Simulation summary

r2SCAN meta-GGA gives TiIr (space group Pmma) (remark: doubtful: two programs disagree under PBEsol) an optical constant n at 589 nm of 4.338, an extinction coefficient at 589 nm of 3.417 and an extinction coefficient at 193 nm of 2.719.
r2SCAN meta-GGA gives rhombohedral FeNiF₆ (space group R3̄, No. 148) (at p = 4 GPa) a lattice parameter along the a axis of 4.740 angstrom, a c lattice constant of 13.14 angstrom, a calculated density of 4.453 g cm⁻³, an average nearest-neighbor distance ⟨d_NN⟩ of 1.881 angstrom, a d_min(Ni–first shell) of 1.887 angstrom and a maximum distance from Ni to its first-shell neighbors of 1.887 angstrom.
HSE06 hybrid DFT predicts that CrAuPd6 (space group P4/mmm) (remark: not the ground state) has a net spin moment of 0.30 Bohr magnetons per atom.
GGA-PBEsol gives orthorhombic Mn₃B₄ (space group Immm, No. 71) (+2% equibiaxial strain in (010), other strain components zero) a net spin moment of 0.74 Bohr magnetons per atom.
PET-MAD-S 1.6+D3(BJ) (machine-learned potential) predicts that orthorhombic Ag₂BiSbS₂Cl₄ (space group Amm2, No. 38) has a lowest ω_opt(Γ) (< 0 if imaginary) of -33.75 cm-1.
HSEsol gives rhombohedral Mn₆Si (space group R3̄m, No. 166) a calculated bandgap of 0.00 eV.
DFT-LDA gives tetragonal Al₂Co (space group I4₁/amd, No. 141) a calculated bandgap of 0.00 eV.
GGA-PBEsol gives orthorhombic MgCd₂Zn₃Te₆ (space group Pmm2, No. 25) a ΔH_f of -0.45 eV per atom.
GGA-PBEsol gives trigonal In₃Al₃P₄As₂ (space group P3m1, No. 156) ((0001) biaxial strain, ε = +1%) a calculated smallest direct gap of 0.919 eV.
PET-OMat-S (machine-learned potential) gives monoclinic PtAg₂Sn₄ (space group C2/m, No. 12) a ΔH_f of -0.18 eV per atom.
r2SCAN meta-GGA gives orthorhombic Cd₂ZnHgTe₄ (space group Pmm2, No. 25) a ΔH_f of -0.46 eV per atom.
OFR2 gives rhombohedral niobium(IV) sulfide (space group R3̄m, No. 166) (+3% uniaxial strain parallel to [11̄00]) a density of electronic states g(E) within roughly 0.2 eV on either side of the Fermi level of 0.649 states/eV per atom and a mean magnitude of the group velocity on the Fermi surface of 4.151 10⁵ m/s.
GGA-PBEsol gives rhombohedral In₄AlAsSb₄ (space group R3m, No. 160) a volume per atom of 32.2 Å3/atom.
r2SCAN meta-GGA gives monoclinic Cd₃Zn₂Se₃Te₂ (space group Cm, No. 8) (-1.5% uniaxial strain parallel to [100]) a m_e* of 0.10 mₑ.
r2SCAN meta-GGA predicts that cubic TaRu₃ (space group Pm3̄m, No. 221) has a ΔH_f of -0.20 eV per atom.
WC gives cubic Hg₂C (space group Fm3̄m, No. 225) a density of electronic states g(E) within roughly 0.2 eV on either side of the Fermi level of 0.322 states/eV per atom and a mean magnitude of the group velocity on the Fermi surface of 4.654 10⁵ m/s.